Simulation summary

1. NaLiSe (Pnma): r²SCAN elastic tensor component C44 28.1 GPa, elastic tensor component C55 23.6 GPa, elastic tensor component C66 22.5 GPa
2. Zn2VN3 (Cmc21): r²SCAN elastic tensor component C44 58.9 GPa, elastic tensor component C55 61.3 GPa, elastic tensor component C66 64.7 GPa
3. AgGaGeSe4 (I-4): r2SCAN+rVV10 elastic tensor component C11 55.0 GPa, elastic tensor component C12 20.2 GPa, elastic tensor component C13 34.4 GPa, elastic tensor component C33 51.2 GPa, elastic tensor component C44 25.9 GPa, elastic tensor component C66 19.5 GPa
4. BaAl2GeSi (P3m1): r²SCAN elastic tensor component C11 122 GPa, elastic tensor component C12 29.2 GPa, elastic tensor component C13 27.2 GPa, elastic tensor component C33 118 GPa, elastic tensor component C44 32.9 GPa, elastic tensor component C14 11.8 GPa
5. YMg11Cu (C2/m): r²SCAN elastic tensor component C44 42.4 GPa, elastic tensor component C55 31.8 GPa, elastic tensor component C66 28.4 GPa, elastic tensor component C15 1.2 GPa, elastic tensor component C25 -4.4 GPa, elastic tensor component C35 1.4 GPa
6. Hf4Ir3Pd (Pm): r²SCAN elastic tensor component C44 87.8 GPa, elastic tensor component C55 49.2 GPa, elastic tensor component C66 53.5 GPa, elastic tensor component C15 -3.8 GPa, elastic tensor component C25 -4.7 GPa, elastic tensor component C35 -1.2 GPa
7. Ba2CuGeSi2 (Fmmm): r²SCAN elastic tensor component C44 34.7 GPa, elastic tensor component C55 49.2 GPa, elastic tensor component C66 35.1 GPa
8. Mg4Rh2CuAu (R-3m): r²SCAN (remark: elastically unstable) elastic tensor component C11 179 GPa, elastic tensor component C12 85.9 GPa, elastic tensor component C13 57.6 GPa, elastic tensor component C33 207 GPa, elastic tensor component C44 17.2 GPa, elastic tensor component C14 -41.1 GPa
9. wurtz-kesterite Ag2FeSiS4: r²SCAN elastic tensor component C11 112 GPa, elastic tensor component C12 50.9 GPa, elastic tensor component C13 50.7 GPa, elastic tensor component C22 87.2 GPa, elastic tensor component C23 52.7 GPa, elastic tensor component C33 88.0 GPa
10. AuN2Te (P-1): r2SCAN+rVV10 elastic tensor component C44 3.5 GPa, elastic tensor component C55 3.6 GPa, elastic tensor component C66 3.4 GPa, elastic tensor component C14 -0.5 GPa, elastic tensor component C15 -0.1 GPa, elastic tensor component C16 -0.5 GPa
11. AuCrS4 (P2/m): r²SCAN elastic tensor component C44 44.2 GPa, elastic tensor component C55 30.4 GPa, elastic tensor component C66 42.2 GPa, elastic tensor component C15 3.8 GPa, elastic tensor component C25 -20.2 GPa, elastic tensor component C35 -10.9 GPa
12. Sc3Au2Al4 (C2/m): r²SCAN elastic tensor component C11 172 GPa, elastic tensor component C12 71.1 GPa, elastic tensor component C13 48.4 GPa, elastic tensor component C22 217 GPa, elastic tensor component C23 64.6 GPa, elastic tensor component C33 167 GPa